{"compound": "tetragonal Zr₂N", "space_group": "I4₁/amd, #141", "system": "(0 0 1) face, film 7.1 angstroms in thickness", "method": "r2SCAN+SOC", "electronic density of states near the Fermi level (within about 0.2 eV) [states/eV per atom]": 0.464}
{"compound": "Sr5CaZn4", "space_group": "P4/mmm", "system": "(110) surface, 10.9 Å film", "method": "MS-PBEl", "electronic density of states near the Fermi level (within about 0.2 eV) [states/eV per atom]": 0.990}
{"compound": "monoclinic WTa₂S₅Se", "space_group": "Cm, #8", "system": "two-dimensional crystal, N = 2 layers", "method": "HSE06+D3(BJ)", "electronic density of states near the Fermi level (within about 0.2 eV) [states/eV per atom]": 0.439}
{"compound": "Au2In2SnBi", "space_group": "R3m", "system": "(11-20) surface, 9.3 Å film", "method": "r2SCAN", "electronic density of states near the Fermi level (within about 0.2 eV) [states/eV per atom]": 0.478}
{"compound": "tetragonal Si₂C", "space_group": "I4̄m2, #119", "system": "(1 0 0) face, film 8.1 angstroms in thickness", "method": "r2SCAN", "electronic density of states near the Fermi level (within about 0.2 eV) [states/eV per atom]": 0.155}
{"compound": "tetragonal Au₅Ta", "space_group": "P4/mmm, #123", "system": "(1 1 0) face, film 8.2 angstroms in thickness", "method": "HLE17", "electronic density of states near the Fermi level (within about 0.2 eV) [states/eV per atom]": 0.575}
{"compound": "tetragonal Fe₄RuZr₅", "space_group": "P4/mmm, #123", "method": "MS0", "electronic density of states near the Fermi level (within about 0.2 eV) [states/eV per atom]": 0.211, "highest spin moment of any atom [μ_B]": 0.002}
{"compound": "tetragonal Zn₄CuSc₅", "space_group": "P4/mmm, #123", "system": "(1 0 1) face, film 9.6 angstroms in thickness", "method": "PBEsol", "electronic density of states near the Fermi level (within about 0.2 eV) [states/eV per atom]": 1.030}
{"compound": "monoclinic NbTa₆", "space_group": "C2/m, #12", "method": "HSE03", "electronic density of states near the Fermi level (within about 0.2 eV) [states/eV per atom]": 1.174}
{"compound": "AuAgIn", "space_group": "I4mm", "method": "PBEsol", "electronic density of states near the Fermi level (within about 0.2 eV) [states/eV per atom]": 0.273}
{"compound": "monoclinic Bi₃Pd₂Sr₂", "space_group": "C2/m, #12", "system": "(1 0 0) face, film 15.9 angstroms in thickness", "method": "HSE06", "electronic density of states near the Fermi level (within about 0.2 eV) [states/eV per atom]": 0.269}
{"compound": "orthorhombic ZrSc₄N₅", "space_group": "Immm, #71", "system": "(0 1 0) face, film 6.7 angstroms in thickness", "method": "PBEsol", "electronic density of states near the Fermi level (within about 0.2 eV) [states/eV per atom]": 0.172}